Within DFT (r2SCAN), the (100) face of AuAl (Pnma, no. 62) (9.3-Å-thick slab) is found to have an electron work function of 4.26 eV. Within DFT (r2SCAN), the (110) face of NbW$_3$Mo$_2$ (Imma, no. 74) (4.0-Å-thick slab) is found to have an electron work function of 4.15 eV. The (101) surface of PtNi5 (P4/mmm) (12.5 Å film) was studied in hybrid DFT (HSE06), where its electron work function equals 4.22 eV. Within SCAN+rVV10, the (001) face of bcc Ta (4.9-Å-thick slab) is found to have an electron work function of 3.86 eV. Experimentally, the (001) surface of Ta (Im-3m) has a work function of 4.15 eV (single crystal, (001) face). The (10$\bar{1}$0) face of Ru$_5$Ni (R32, no. 155) (6.6-Å-thick slab) was studied in BEEF-vdW, where its electron work function equals 4.69 eV. Within WC, the (100) face of LaAuGaAl$_2$ (Imm2, no. 44) (6.5-Å-thick slab) is found to have an electron work function of 3.63 eV. Within DFT-PBEsol, a (110)-oriented film of CaScZnGa (≈7 Å thick, Ca → La substitution at the outermost Ca sites) is found to have an electron work function of 3.35 eV. A (110)-oriented film of VPd$_2$Cu (≈8 Å thick, Cu → Li substitution at the outermost Cu sites) was studied in DFT-PBEsol, where its electron work function equals 4.06 eV. The (10-10) surface of Sc2ZrAl6 (P6/mmm) (19.9 Å film) was studied in hybrid DFT (HSE06), where its electron work function equals 4.33 eV. Within r2SCAN+rVV10, the (100) surface of VW8 (I4/mmm) (18.8 Å film) is found to have an electron work function of 4.31 eV. Within DFT-PBEsol, a (11$\bar{2}$0)-oriented film of LaNiSi$_2$ (with a thickness of about 8 Å, orientation given in the ordered crystal's own axes) is found to have an electron work function of 3.68 eV. The (100) face of CaAgCuSi$_2$ (I$\bar{4}$m2, no. 119) (6.2-Å-thick slab) was studied in DFT-PBEsol, where its electron work function equals 4.12 eV.